Computed values

With r2SCAN on r2SCAN+rVV10 geometries, we obtain for reacted O2 (inserted into a surface Ge-Ge bond) on Ge(100)-(2×1) with the dangling bond of every dimer atom saturated by one H (surface concentration Γ = 0.78 nm⁻²) (remark: other products may be lower) a shift of the vacuum level by the adsorbate (relative to the adsorbate-free surface) of 0.25 eV. Calculations on an N atom (bonded to N and C) of intact adsorbed benzotriazole on hydroxylated monoclinic ZrO2(-111) surface (4.5 bridging OH/nm²) (surface concentration Γ = 0.75 nm⁻²) with HSE06 ΔSCF on r2SCAN+rVV10 geometries (remark: its lab check passed, but had no case like this; at best metastable, as a reacted form is lower; a bond of the surface opens) yield a core-level N 1s binding energy (from the vacuum level of the adsorbate-free surface, calibrated to one measured line) of 404.56 eV. With rev-vdW-DF2, we obtain for CH2CH2OH adsorbed on Rh(111) precovered with 1.9 (Cp) per nm² (1.57 nm² cell) (remark: this method missed its lab check on clean surfaces) a formation energy (against CH4(g), H2O(g) and H2(g)) of 1.54 eV. Calculations on CHCC* on Al/Ir-terminated IrAl(110) precovered with 15.6 Al*/nm² (lateral cell area: 1.02 nm²) with r2SCAN+rVV10//rev-vdW-DF2 (remark: the same calculation in rev-vdW-DF2 missed its lab check on clean surfaces; the surface itself rearranges) yield a formation energy (against CH4(g) and H2(g)) of 5.54 eV and a change in adsorption energy from the clean surface (positive if weaker) of -0.09 eV. Calculations on an O atom (bonded to 1 In, 1 Ga and 1 Zn; 3.96 Å from the defect) at an O vacancy holding one H (charge +1; as H on metal; the missing O was bonded to 3 In; nearest metals In at 2.0 Å, In at 2.1 Å, In at 2.3 Å, Zn at 2.8 Å and Ga at 3.3 Å) in amorphous In-Ga-Zn oxide (In:Ga:Zn = 3:1:1) with r²SCAN (remark: such values missed their lab check; a learned potential made the glass; includes a lasting rearrangement of the glass) yield a quadrupole coupling C_Q of ¹⁷O of 5.20 MHz and a field-gradient asymmetry η of 0.31. With CCSD(T)//ωB97X-D3(BJ), we obtain for the gas-phase dissociative electron attachment e⁻ + SiH3(NsBu2) → SiH2(NsBu2)⁻ + H (remark: not checked against measurements) a thermochemical threshold energy at 0 K of 2.58 eV. With RPBE on r2SCAN geometries, we obtain for dissolved Re in Ni2Al3 (P-3m1) (rich limits set by the pure elements or spontaneous vacancies, ignoring other compounds) (remark: the same calculation in r2SCAN missed its lab check; this route is in doubt) an equilibrium activation energy of diffusion by Al vacancies, from its most stable site (Ni-rich) of 2.82 eV and an equilibrium activation energy of diffusion by Al vacancies, from its most stable site (Al-rich) of 5.59 eV. Calculations on the recoil ejection of SiO3 from the surface of β-Si3N4 (10-10) slab, initially bare and then modified by exchanging 2 N for 3 O (6.0 per nm²) (collective kick of the SiO3 unit (shared ligands in) along the surface normal, outward, 1 Si–O and 3 O–Si bonds to the surface, Si at −2.42 Å relative to the highest atom, 1.32 nm² cell, 0 K) with HSE06 on r2SCAN geometries (remark: not checked against measurements) yield a frozen-atom removal energy (to take neutral SiO3 far away with every atom frozen) of 21.36 eV. Calculations on O_i point defect near the interface of a-SiO2 on a-InGaZnO4 (1.2 Å into the amorphous InGaZnO4 from interface 1, bonded to 1 In + 1 O at charge +2, bonded to 2 Ga + 1 In at charge -2) with r²SCAN (remark: one site in one model; includes a wider rearrangement of the stack; the defect moves or rebonds away from this site; not converged with the cell's size; the same calculation in HSE06 missed its lab check) yield an effective correlation energy U (charge +1) of 0.06 eV. Calculations on the 3C polytype of SiC (F-43m) with sulfur substituting for 3.12% of the carbon at a dopant density of 1.5×10²¹ cm⁻³ (periodically repeated neutral dopants, lattice constants fixed at the undoped r2SCAN values, no SOC) with HSE06 on r2SCAN geometries (remark: not checked against measurements) yield a shift on doping of the lowest level into which the conduction band edge splits of -0.678 eV, a spectral weight of the lowest level into which the conduction band edge splits of 33 %, a shift on doping of the second-lowest level into which the conduction band edge splits of -0.033 eV and a spectral weight of the second-lowest level into which the conduction band edge splits of 66 %. Calculations on ZrI2* on Al-terminated D0₂₃ (tI16) ZrAl3(110) with rev-vdW-DF2 yield a shortest bond from adsorbate Zr to surface Al of 2.78 Å, a shortest bond from adsorbate I to surface Al of 3.04 Å and a longest Zr-I bond length within the adsorbate of 2.82 Å. With r2SCAN+rVV10, we obtain for a single Pt adatom at a close-packed step on vicinal Al(100) an energy at the step's foot relative to the terrace of -2.358 eV. With GGA-PBEsol, we obtain for Al3Sc (Pm-3m) (L12 structure, under a constant hydrostatic pressure of 4 GPa, in tension along [100], other stresses relaxed, stress and strain counted from the hydrostatic state) (remark: not checked against measurements; in r2SCAN an instability sets in before the peak) an ideal tensile strength (first peak of the true stress) of 22.0 GPa and an engineering tensile strain at the peak stress of 30 %. With r2SCAN+rVV10, we obtain for a 5-atom Bi cluster on Pt(111) (lowest flat-lying form) a shortest Bi-Bi distance within the cluster of 3.39 Å, a shortest distance to a surface Pt atom of 2.63 Å, a net Bader charge on the cluster of 2.86 e, a net Hirshfeld spin moment on the cluster of 0.0 μB and an adhesion energy against the free cluster frozen in this shape (positive if bound) of 16.81 eV. Calculations on Sc at the Ga position next to F in an interstitial position in wurtzite GaN (P63mc) (charge 0, spin 1/2, about Cs symmetry, nucleus: N with 4 Ga at 1.93 to 1.96 Å, 2.77 Å from the atom with the most spin) with HSE (remark: this charge is never the stable one) yield a principal ¹⁴N hyperfine value (smallest in size) of 9.22 MHz, a principal ¹⁴N hyperfine value (middle in size) of 9.34 MHz, a principal ¹⁴N hyperfine value (largest in size) of 21.2 MHz and a core-polarization part of the isotropic ¹⁴N hyperfine coupling of -3.81 MHz. Calculations on a free-standing 1.13 nm thick (10-10) film of VSi2 (P6222) (17 atomic layers, symmetric Si termination, as-cut d12 = 0.64 Å to the subsurface Si layer) with PBEsol on rescaled r2SCAN geometries (remark: functionals differ widely on its moments) yield a density of states at the Fermi level of 0.826 states/(eV atom). With r²SCAN, we obtain for a Zn atom (bonded to 4 O; 3.80 Å from the defect) at an O vacancy holding one H (charge -1; as H on metal; the missing O was bonded to 1 In, 1 Ga and 1 Zn; nearest metals Ga at 1.6 Å, Zn at 1.7 Å, In at 2.5 Å, Zn at 3.2 Å and Ga at 3.2 Å) in amorphous indium gallium zinc oxide with an atomic ratio of In:Ga:Zn = 1:2:1 (remark: such values missed their lab check; a learned potential made the glass; metals trap two of the electrons, and in HSE06 such forms are almost never as stable as charge +1; the sign means little, as η is near 1) a quadrupole coupling C_Q of ⁶⁷Zn of 30.7 MHz and a field-gradient asymmetry η of 0.93. Calculations on NbCl4F + HF → NbCl3F2 + HCl (gas-phase protonolysis) with transition-state theory with Eckart tunneling on PW6B95-D3(BJ)//ωB97X-D3(BJ) (remark: the same calculation in ωB97M-V missed its lab check on rates) yield a log10 of the rate constant in cm³ molecule⁻¹ s⁻¹ (100 °C, high-pressure limit) of -14.1, a log10 of the rate constant in cm³ molecule⁻¹ s⁻¹ (200 °C, high-pressure limit) of -13.8, a log10 of the rate constant in cm³ molecule⁻¹ s⁻¹ (300 °C, high-pressure limit) of -13.6 and a log10 of the rate constant in cm³ molecule⁻¹ s⁻¹ (400 °C, high-pressure limit) of -13.4. With LAK on r2SCAN geometries, we obtain for a Zn atom (bonded to 4 O; to 5 O without the defect; 2.31 Å from the defect) at an O vacancy (charge 0; the missing O was bonded to 2 In and 1 Zn; nearest metals In at 2.0 Å, Zn at 2.3 Å, In at 2.6 Å, Zn at 2.6 Å and In at 3.0 Å) in amorphous indium gallium zinc oxide with an atomic ratio of In:Ga:Zn = 2:1:3 (remark: such values missed their lab check; a learned potential made the glass; it may ionize in a larger cell) a quadrupole coupling C_Q of ⁶⁷Zn of -21.3 MHz. With r2SCAN-D4/SMD//B3LYP-D4, we obtain for the aqueous cleavage of the Si-O bond of Si(OH)F2-OH by H3PO4 with H3O⁺ (3 further explicit waters, etchant at 1 mol/L, its parts already together, associative path) (remark: this method missed its lab check; the change with temperature is unreliable) a log10 of the Eyring rate per bond in s⁻¹ (80 °C, 1 mol/L of preassociated etchant) of 4.7 and a log10 of the Eyring rate per bond in s⁻¹ (160 °C, 1 mol/L of preassociated etchant) of 4.4. Calculations on a free-standing 0.65 nm thick (111) film of HfN (Fm-3m) (5 atomic planes, top and bottom surfaces terminated by hafnium) with RPBE on rescaled r2SCAN geometries yield a density of states at the Fermi level of 0.678 states/(eV atom). With HSE, we obtain for Sc/Mo co-substituted Pca2₁ Hf0.5Zr0.5O2 (Sc on 12.5% of cation sites, Mo on 6.25% of cation sites) (cell and ions relaxed to zero stress, single Hf13Zr13Sc4Mo2O64 SQS cell, single-domain state, 1 along the long axis, 3 along P measured from the fluorite phase) (remark: not checked against measurements) an elastic constant C44 of 82 GPa, an elastic constant C55 of 58 GPa and an elastic constant C66 of 105 GPa. With HSE, we obtain for an O vacancy with added 2 H near the interface of amorphous La2O3 on amorphous SiO2 (1.8 Å into the amorphous La2O3 from interface 1) (remark: one site in one model; a metastable level; the passivant doesn't stay bonded at the defect; includes a wider rearrangement of the stack; its depth differs with its charge; this method missed its lab check) a transition level above valence band of amorphous La2O3 (+3/+2) of 1.68 eV. Calculations on the band of the Mo-Cl stretch of Cl bonded to Mo (one mode per cell) at the reacting site after the step MoO2Cl2 → MoO2Cl* + Cl* on bare Ni(111) (0.8 nm² cell) with r2SCAN+rVV10 (remark: not checked against measurements; the product may have lower forms) yield an infrared intensity (per cell, field normal to the surface) of 32 km/mol. Calculations on a Zn atom (bonded to 4 O; 3.42 Å from the defect) at interstitial H (charge -1; as a hydroxyl; nearest metals Zn at 2.3 Å, In at 2.5 Å, In at 2.7 Å, In at 2.8 Å and In at 2.9 Å) in a-InZnO (In:Zn = 2:1) with LAK on r2SCAN geometries (remark: such values missed their lab check; a learned potential made the glass; it may ionize in a larger cell; metals trap two of the electrons, and in HSE06 such forms are almost never as stable as charge +1) yield a quadrupole coupling C_Q of ⁶⁷Zn of 25.3 MHz. With HSE, we obtain for Ir at the Al position in 2H-AlN (charge -1, spin 3/2, about C3v symmetry, nucleus: Al with 4 N at 1.88 to 1.90 Å, 5.3 Å from the atom with the most spin, mean of 6 alike) (remark: the isotropic part lacks core polarization) an isotropic ²⁷Al hyperfine coupling a of 1.08 MHz and an axial ²⁷Al hyperfine coupling b (A∥ = a + 2b) of 0.16 MHz. Calculations on the etch step (*O)Si(CH3)3 + HF(g) + MeOH(g) → (*O)SiF(CH3)2 + CH3OH(g) + CH4(g) (HF replacing CH3, with MeOH as the proton's relay) on α-cristobalite SiO2(101) with 2.4 -OSi(CH3)3 nm⁻² and 2.4 OH nm⁻² (A = 1.63 nm² per surface cell) with ωB97M-V//r2SCAN+rVV10 (remark: r2SCAN+rVV10 missed its lab check on barriers) yield an activation barrier (from the adsorbed state) of 2.31 eV, a transition-state energy (relative to the separated reactants) of 1.08 eV and a reverse barrier (from the adsorbed products) of 3.76 eV. Calculations on the band of the O-H stretch of hydrogen-bonded OH bonded to two Hf (the lower in wavenumber of 2 such; one mode per cell) at the reacting site after the step O-H* + O-Hf(OH)3* → (O)2Hf(OH)2* + H2O (earlier: HfCl4 binds at O-H and loses Cl as HCl, then H2O replaces the grafted group's Cl with OH, releasing HCl (three times)) on hydroxylated m-HfO2(-111) with 2.3 terminal and 2.3 bridging OH groups per nm² (A_cell = 1.3 nm²) with rev-vdW-DF2 (remark: such values missed their lab check in r2SCAN+rVV10; the product may have lower forms) yield a harmonic wavenumber of 2963 cm-1. Calculations on a C atom (bonded to 3 H and C; one of 9 alike) of intact adsorbed Ta(NtBu)(NEt2)3 on unpassivated silicon (100) in the p(2×2) tilted-dimer structure (surface concentration Γ = 0.42 nm⁻²) with HSE06 ΔSCF on r2SCAN+rVV10 geometries (remark: not checked against measurements; at best metastable, as a reacted form is lower) yield a core-level C 1s binding-energy shift (relative to C bonded to 3 H and C in gaseous Ta(NtBu)(NEt2)3, a mean over 9 such atoms) of 0.30 eV. With GGA-PBEsol, we obtain for B3-type GaN with cation-site occupancies of 16.7% Zn and 16.7% Sn (unstressed, disorder represented by a single Ga32Zn8Sn8N48 quasirandom cell) (remark: not checked against measurements) a lattice constant a of 4.584 Å. With r2SCAN on PBEsol geometries, we obtain for randomly placed interstitial C atoms in NiAl (Pm-3m) (6.1 per 100 lattice sites, begun on the site that a DFT search chose) (remark: the interstitials may not be on their most stable site; many interstitials left their starting site; a cell changed shape, which a film might not allow; not fully relaxed) a change in energy per interstitial (if begun instead on the site that a learned potential chose) of -0.02 eV. With r2SCAN+rVV10, we obtain for the etch step *Ta + *OH + HBr(g) → *Ta-Br + H2O(g) (HBr turning OH into H2O) on OH-functionalized amorphous Ta2O5 at 4.7 OH/nm² (Ta site with six starting O neighbours at 1.86, 1.90, 1.93, 1.97, 2.16, 2.17 Å, cell area 1.27 nm²) (remark: one patch of a glass that a learned potential made; the saddle covers only a later part of the step; the surface is metastable, as it has a lower form) a zero-point correction to the activation barrier (from the start of the path) of 0.01 eV and a zero-point correction to the transition-state energy (relative to the separated reactants) of 0.15 eV.